Computed values

| Compound | Space group | System | Method | Remark | Result | experimental value |
|---|---|---|---|---|---|---|
| Al2Ga3P4Sb | R3m | - | DFT-HSE06 | - | enthalpy of formation -0.50 eV/atom | - |
| Sr2Ca2Cd2As2SbP | Cm | - | DFT-PBEsol | - | bulk elastic modulus 43 GPa | - |
| tetragonal In2Si | I4/mcm, tetragonal | - | optB88-vdW | - | near-Fermi-level density of states (DOS, window half-width ≈ 0.2 eV) 0.405 states/eV per atom | - |
| monoclinic Al2HgSe2Te2 | C2, monoclinic | - | DFT-HSE06 | - | enthalpy of formation -0.67 eV/atom | - |
| orthorhombic NiPdV4 | Cmmm, orthorhombic | biaxial ε_∥ = +3%, (001) plane | DFT-HSE06 | - | volume 13.1 Å³/atom | - |
| tetragonal Ba2GeSi3Sr2Zn4 | I4mm, tetragonal | - | DFT-PBEsol | - | bulk elastic modulus 42 GPa | - |
| LaRh2B2C | I4/mmm | - | vdW-DF | doubtful: it includes the strain energy of another functional's geometry | enthalpy of formation -0.63 eV/atom | - |
| orthorhombic Ge2N4Sn | Imma, orthorhombic | biaxial ε_∥ = +1.5%, (010) plane | PET-OMat-S (machine-learned potential) | - | average κ_L at 300 K 16.40 W/(m·K); average lattice thermal conductivity of the isotopically pure crystal at 300 K 17.02 W/(m·K) | - |
| TlGaAlP3 | P3m1 | on the lattice of InGaAlP3 | DFT-r2SCAN | - | calculated min. direct gap 1.001 eV | - |
| rhombohedral CMgTi2 | R3m, rhombohedral | - | DFT-HSE06 | - | volume 15.3 Å³/atom | - |
| orthorhombic HgMg3SeTe3 | Amm2, orthorhombic | - | r2SCAN+D4+SOC | - | calculated electronic band gap 1.28 eV | - |
| zinc-blende ZnS | F-43m | -2% uniaxial strain along [001] | DFT-r2SCAN | - | static ε_r 8.5 | unstrained ZnS (cubic, F-43m): static permittivity 8.2 (single crystal, free (constant stress)) |
| tetragonal BaNa2Y | P4/mmm, tetragonal | - | rMS-RPBEl | - | near-Fermi-level density of states (DOS, window half-width ≈ 0.2 eV) 1.488 states/eV per atom | - |
| monoclinic Si5Sn | C2/m, monoclinic | - | GFN1-xTB (tight binding) | - | polycrystalline shear modulus in the Voigt-Reuss-Hill approximation 37.28 GPa; Young's modulus E in the Hill approximation 97.09 GPa; Poisson's ratio (Voigt–Reuss–Hill average) 0.302; H_V (empirical estimate) 5.629 GPa; speed of sound (longitudinal, polycrystalline) 6.554 km s⁻¹; speed of sound (shear waves, polycrystal) 3.489 km s⁻¹ | - |
| orthorhombic B4P3Sb | Amm2, orthorhombic | ε_[001] = +1.5%, uniaxial | DFT-PBEsol | - | strain energy 2.327 meV/atom; uniaxial stress (tension positive) 3.902 GPa | - |
| orthorhombic AgW5 | Cmmm, orthorhombic | biaxial ε_∥ = -1%, (001) plane | HISS | - | calculated electronic band gap 0.00 eV | - |
| orthorhombic Ba3S4Sn | Pmm2, orthorhombic | - | DFT-r2SCAN | without LO-TO splitting | maximum zone-center phonon frequency (no LO-TO splitting) 243 cm-1 | - |
| triclinic AsIn3Te4Zn | P1, triclinic | - | r2SCAN+D3(BJ) | - | volume 32.2 Å³/atom | - |
| orthorhombic BeCd2O3 | Imm2, orthorhombic | (001) plane strained biaxially by -2.4%, remaining dimensions unchanged | DFT-PBEsol | without LO-TO splitting | maximum zone-center phonon frequency (no LO-TO splitting) 800 cm-1 | - |
| trigonal HfSe6TiZr | P312, trigonal | - | BEEF-vdW | - | enthalpy of formation -1.24 eV/atom | - |
| hexagonal BMg3N3 | - | biaxial ε_∥ = +1.5%, (0001) plane | PET-MAD-S 1.6 (machine-learned potential) | without LO-TO splitting | maximum zone-center phonon frequency (no LO-TO splitting) 1782 cm-1 | - |
| orthorhombic CoNi4Pd | Cmmm, orthorhombic | biaxial ε_∥ = +2.25%, (001) plane | PET-OMat-S (machine-learned potential) | - | lowest optical phonon frequency at Γ (imaginary shown as negative) 126.5 cm-1 | - |
| beta-BeO | - | ε = +4.5% along [100], all other strain components zero | DFT-r2SCAN | - | static ε_r 7.3 | unstrained BeO (P63mc): static permittivity 6.6 (microwave) |
| B2NP | P-4m2 | at 4 GPa | MS2 | - | calculated electronic band gap 0.86 eV | - |
| tetragonal As4NiZr2 | P-4m2, tetragonal | - | HSE12s+SOC | - | calculated electronic band gap 0.00 eV | - |
| orthorhombic ordered W0.75Mo0.25Ta2 | Immm, orthorhombic | pressurized to 8 GPa | DFT-PBEsol | - | near-Fermi-level density of states (DOS, window half-width ≈ 0.4 eV) 0.901 states/eV per atom | - |
| Ag2MgHgF6 | R-3 | - | DFT-PBEsol | - | lowest optical phonon frequency at Γ (imaginary shown as negative) 29.80 cm-1 | - |
| orthorhombic AuTa | Pmmn, orthorhombic | - | DFT-PBEsol | - | volume 17.2 Å³/atom | - |
| triclinic K2Se5Sn2Te | P1, triclinic | - | DFT-PBEsol | doubtful: it relaxed to a cell whose proportions differ from the given one's by over 8% | calculated electronic band gap 0.88 eV | - |
| monoclinic As4Rh4STe3 | Cm, monoclinic | at the lattice parameters of Rh4As4Se3S | MACE-MPA-0 (machine-learned potential) | - | lowest optical phonon frequency at Γ (imaginary shown as negative) 99.00 cm-1 | - |
| tetragonal InMg5Si | P4/mmm, tetragonal | - | optB86b-vdW | - | enthalpy of formation -0.05 eV/atom | - |
| triclinic Br3CaI3In2Pb | P1, triclinic | - | DFT-r2SCAN | - | mean clamped-ion dielectric constant 4.388; directionally averaged long-wavelength refractive index 2.095 | - |